DFT results

When rhombohedral BiTiF6 (No. 148) (+0.75% uniaxial strain along [0001]) is calculated with PBEsol, the calculated energy gap is 0.00 eV.
When orthorhombic Cd3Zn2Se2Te3 (No. 44) is calculated with Stillinger-Weber (force field), the GH is 21.99 GPa, the Young's modulus (Voigt–Reuss–Hill average) is 57.56 GPa, the polycrystalline Poisson's ratio ν (Hill average) is 0.309, the speed of sound (longitudinal, polycrystalline) is 3.717 km s⁻¹, the S-wave velocity of the polycrystalline material is 1.954 km s⁻¹ and the elastic Debye temperature θD is 211.5 K.